Task: estimate the rev-vdW-DF2 result for a parallel bilayer of CdI2-type ZnBr2 on ZrS2 in AbC CaB stacking (stacking sequence read from the bottom up, capital letters denote anions, lattice-matched by strain) (remark: not checked against measurements).
Answer: electrostatic potential jump from the vacuum below to the vacuum above 133.4 mV

Q: What does HSE06-D3(BJ) on r2SCAN+rVV10 geometries give for a bilayer of HfSSe (S-Hf-Se from the bottom) on ZrS2 in AbC BaC stacking (sites lettered from the bottom, anions in capitals, strained to a common lattice) (remark: not checked against measurements)?
A: The electrostatic potential jump from the vacuum below to the vacuum above is -43.4 mV.

Task: estimate the HSE06-D3(BJ) on r2SCAN+rVV10 geometries result for a bilayer of GaSe-type Ga2SSe (S-Ga-Ga-Se from the bottom) on H-MoTe2 in AbA BaaB stacking (stacking sequence read from the bottom up, capital letters denote anions, lattice-matched by strain) (remark: not checked against measurements).
Answer: electrostatic potential jump from the vacuum below to the vacuum above 238.6 mV

Task: estimate the HSE06-D3(BJ) on r2SCAN+rVV10 geometries result for a bilayer of ZrSSe (Se-Zr-S from the bottom) on ZrSe2 in AbC CbA stacking (sites lettered from the bottom, anions in capitals, strained to a common lattice) (remark: not checked against measurements).
Answer: electrostatic potential jump from the vacuum below to the vacuum above 87.6 mV

Task: estimate the HSE06-D3(BJ) on r2SCAN+rVV10 geometries result for a bilayer of H-WSTe (S-W-Te from the bottom) in AbA AbA stacking (sites labeled bottom to top, uppercase for anions and lowercase for cations) (remark: not checked against measurements).
Answer: electrostatic potential jump from the vacuum below to the vacuum above 2918.8 mV

Task: estimate the HSE06-D3(BJ) on r2SCAN+rVV10 geometries result for 5-layer MoSe2 in AbA BcB CaC BcB AbA stacking (sites labeled bottom to top, uppercase for anions and lowercase for cations) (remark: not checked against measurements).
Answer: electrostatic potential jump from the vacuum below to the vacuum above 0.0 mV and P_2D (out of plane, positive upward) 0.000 pC/m

Task: estimate the HSE06-D3(BJ) on r2SCAN+rVV10 geometries result for the SnSSe/ZrSe2 heterobilayer (SnSSe on top, ordered Se-Sn-S from the bottom) at the midpoint between the AbC AcB and AbC BaC stackings (stacking sequence read from the bottom up, capital letters denote anions, lattice-matched by strain) (remark: not checked against measurements).
Answer: electrostatic potential jump from the vacuum below to the vacuum above -296.4 mV

Q: What does rev-vdW-DF2 give for a bilayer of SnSSe (Se-Sn-S from the bottom) on PtSe2 in AbC AcB stacking (sites lettered from the bottom, anions in capitals, strained to a common lattice) (remark: not checked against measurements)?
A: The electrostatic potential jump from the vacuum below to the vacuum above is -108.5 mV, the rigid-layer shear mode frequency is 16.3 cm-1 and the interlayer breathing mode frequency in the rigid-layer approximation is 25.6 cm-1.

Q: What does rev-vdW-DF2 give for a parallel heterobilayer of MgBr2 on ZrSe2 with AbC BcA stacking (stacking sequence read from the bottom up, capital letters denote anions, lattice-matched by strain) (remark: not checked against measurements)?
A: The electrostatic potential jump from the vacuum below to the vacuum above is 87.1 mV, the rigid-layer shear mode frequency is 12.0 cm-1 and the interlayer breathing mode frequency in the rigid-layer approximation is 31.0 cm-1.

Q: What does optB86b-vdW give for ZnBr2 (CdI2 type) on ZrSe2 as a parallel bilayer in the laterally shifted AbC BcA stacking (stacking sequence read from the bottom up, capital letters denote anions, lattice-matched by strain) (remark: not checked against measurements)?
A: The electrostatic potential jump from the vacuum below to the vacuum above is 61.7 mV, the rigid-layer shear mode frequency is 12.0 cm-1 and the interlayer breathing mode frequency in the rigid-layer approximation is 29.8 cm-1.

Task: estimate the HSE06-D3(BJ) on r2SCAN+rVV10 geometries result for a bilayer of PtSSe (S-Pt-Se from the bottom) in AbC AcB stacking (sites labeled bottom to top, uppercase for anions and lowercase for cations) (remark: not checked against measurements).
Answer: electrostatic potential jump from the vacuum below to the vacuum above 1480.2 mV

Q: What does rev-vdW-DF2 give for a SnS2-supported ZrSSe layer (Se-Zr-S bottom to top) in AbC BcA registry (stacking sequence read from the bottom up, capital letters denote anions, lattice-matched by strain) (remark: not checked against measurements)?
A: The electrostatic potential jump from the vacuum below to the vacuum above is 126.3 mV, the rigid-layer shear mode frequency is 15.1 cm-1 and the interlayer breathing mode frequency in the rigid-layer approximation is 34.2 cm-1.

Task: estimate the HSE06-D3(BJ) on r2SCAN+rVV10 geometries result for a bilayer of α-In2Se3-type In2S3 (fourfold side down) on α-In2Se3-type In2S3 (fourfold side up) in AcBbA BcCaB stacking (under a vertical pressure of 8 GPa, sites lettered from the bottom, anions in capitals) (remark: not checked against measurements; a layer's own planes slip at some shifts, so it may keep its form only by symmetry).
Answer: electrostatic potential jump from the vacuum below to the vacuum above 70.4 mV

Q: What does optB86b-vdW give for a bilayer of GaSe-type GaInS2 (S-In-Ga-S from the bottom) on SnSe2 midway between AbC AccA and AbC BaaB stacking (sites lettered from the bottom, anions in capitals, strained to a common lattice) (remark: not checked against measurements)?
A: The electrostatic potential jump from the vacuum below to the vacuum above is 270.8 mV.

Q: What does rev-vdW-DF2 give for two GaSe-type Ga2SeTe layers, Te-Ga-Ga-Se (from the bottom) on Se-Ga-Ga-Te (from the bottom), AbbA BccB stacked (sites labeled bottom to top, uppercase for anions and lowercase for cations) (remark: not checked against measurements)?
A: The electrostatic potential jump from the vacuum below to the vacuum above is -37.5 mV, the rigid-layer shear mode frequency is 13.0 cm-1, the interlayer breathing mode frequency in the rigid-layer approximation is 22.8 cm-1 and the site-averaged interlayer electrostatic potential difference φ_upper − φ_lower is -38.7 mV.

Task: estimate the rev-vdW-DF2 result for AbC BaC-stacked SnSSe on SnS2, with SnSSe ordered Se-Sn-S from the bottom (stacking sequence read from the bottom up, capital letters denote anions, lattice-matched by strain) (remark: not checked against measurements).
Answer: electrostatic potential jump from the vacuum below to the vacuum above -246.2 mV, rigid-layer shear mode frequency 18.6 cm-1 and interlayer breathing mode frequency in the rigid-layer approximation 31.5 cm-1

Q: What does HSE06-D3(BJ) on r2SCAN+rVV10 geometries give for a bilayer of PtSSe (Se-Pt-S from the bottom) on H-MoTe2 in AbA CbA stacking (sites lettered from the bottom, anions in capitals, strained to a common lattice) (remark: not checked against measurements)?
A: The electrostatic potential jump from the vacuum below to the vacuum above is -873.8 mV.

Q: What does rev-vdW-DF2 give for an antiparallel bilayer of GaSe-type InS on ZrSe2 in AbC CbbC stacking (stacking sequence read from the bottom up, capital letters denote anions, lattice-matched by strain) (remark: not checked against measurements)?
A: The electrostatic potential jump from the vacuum below to the vacuum above is 88.8 mV.

Task: estimate the HSE06-D3(BJ) on r2SCAN+rVV10 geometries result for a bilayer of boron phosphide on WSSe (Se-W-S from the bottom) in AbA Ab stacking (sites lettered from the bottom, anions in capitals, strained to a common lattice) (remark: not checked against measurements).
Answer: electrostatic potential jump from the vacuum below to the vacuum above -704.8 mV

Q: What does HSE06-D3(BJ) on r2SCAN+rVV10 geometries give for a 6L WS2 stack with AbA BcB AbA CaC BcB CaC stacking (sites labeled bottom to top, uppercase for anions and lowercase for cations) (remark: not checked against measurements)?
A: The electrostatic potential jump from the vacuum below to the vacuum above is 52.1 mV and the P_2D (out of plane, positive upward) is 0.461 pC/m.

Q: What does optB86b-vdW give for an antiparallel bilayer made of MgBr2 lying on HfSe2, stacked midway between the AbC AcB and AbC BaC configurations (stacking sequence read from the bottom up, capital letters denote anions, lattice-matched by strain) (remark: not checked against measurements)?
A: The electrostatic potential jump from the vacuum below to the vacuum above is 109.9 mV.

Task: estimate the HSE06-D3(BJ) on r2SCAN+rVV10 geometries result for a bilayer of GaSe-type Ga2SeTe (Se-Ga-Ga-Te from the bottom) on ZrSe2 in AbC BccB stacking (stacking sequence read from the bottom up, capital letters denote anions, lattice-matched by strain) (remark: not checked against measurements).
Answer: electrostatic potential jump from the vacuum below to the vacuum above 317.9 mV

Task: estimate the HSE06-D3(BJ) on r2SCAN+rVV10 geometries result for monolayer AlSe (GaSe type) on monolayer PtSe2, parallel-stacked, AbC AbbA (stacking sequence read from the bottom up, capital letters denote anions, lattice-matched by strain) (remark: not checked against measurements).
Answer: electrostatic potential jump from the vacuum below to the vacuum above 187.7 mV